β-Si3N4 (P63/m), Si on N's site next to a vacancy of N, charge +1, spin 1/2, on the N site with 3 Si at a mean 1.73 Å and the N site with 3 Si at a mean 1.74 Å, about C1 symmetry, nucleus: Si with 4 N at 1.72 to 1.73 Å, 2.9 Å from the atom with the most spin; HSE06 (remark: the isotropic part lacks core polarization); smallest-magnitude principal value of the ²⁹Si hyperfine tensor: -22.6 MHz; ²⁹Si principal hyperfine coupling constant (intermediate in magnitude): -22.6 MHz; ²⁹Si principal hyperfine coupling constant of largest magnitude: -29.0 MHz
alpha-quartz SiO2 (P3221), Mg on Si's site next to a vacancy of O, charge +1, spin 1/2, about C1 symmetry, nucleus: Si with 4 O at 1.58 to 1.81 Å, part of the defect, 5.81 Å from the atom with the most spin; HSE06 (remark: HSE06, which gave the structure, may spread the hole too far; the isotropic part lacks core polarization); smallest-magnitude principal value of the ²⁹Si hyperfine tensor: 0.06 MHz; ²⁹Si principal hyperfine coupling constant (intermediate in magnitude): 0.08 MHz; ²⁹Si principal hyperfine coupling constant of largest magnitude: -0.13 MHz
diamond cubic silicon (Fd-3m), Be_Si center, charge -1, spin 1/2, about C3v symmetry, nucleus: Si with 3 Si at 2.36 Å and 1 Be at 2.37 Å, with the most spin; HSE06 (remark: probably depends on the cell's size; the isotropic part lacks core polarization); smallest-magnitude principal value of the ²⁹Si hyperfine tensor: -82.7 MHz; ²⁹Si principal hyperfine coupling constant (intermediate in magnitude): -82.7 MHz; ²⁹Si principal hyperfine coupling constant of largest magnitude: -171 MHz
4H-silicon carbide, Cu_Si center, 4H polytype, charge -2, spin 1/2, on the hexagonal site of Si, about Cs symmetry, nucleus: Si with 4 C at 1.85 to 1.91 Å, 3.05 Å from the atom with the most spin, mean of 2 alike; HSE06 (remark: rough, as it's sensitive to the k-mesh; the isotropic part lacks core polarization); smallest-magnitude principal value of the ²⁹Si hyperfine tensor: 8.58 MHz; ²⁹Si principal hyperfine coupling constant (intermediate in magnitude): 11.5 MHz; ²⁹Si principal hyperfine coupling constant of largest magnitude: 12.1 MHz